Simulation summary

Calculations on the recoil ejection of N from the surface of initially bare Cu(110), then modified (added N: 11.2 per nm²) (kick along the outward normal to the N atom, which has 4 N-Cu bonds to the surface and is outermost, 0.72 nm² cell at 0 K) with r2SCAN+rVV10 on r2SCAN geometries (remark: the same calculation in r2SCAN missed its lab check on differences between elements' cohesive energies) yield a ΔE for removal of neutral N to infinity (all atoms frozen) of 5.64 eV.

With optB88-vdW//rev-vdW-DF2, we obtain for the reaction IrCl(CO)3* → IrCl(CO)2* + CO* on Si-terminated IrSi(011) (axes b < a < c) precovered with 7.6 CH3 per nm² (simulation cell of 1.57 nm² in the surface plane) (remark: the same calculation in rev-vdW-DF2 missed its lab check on clean surfaces' barriers; the layer rearranges into a higher form than its reference, and a lower one may exist; any barrier to entering the layer is left out) a transition-state energy relative to the gas-phase reactant of 0.45 eV.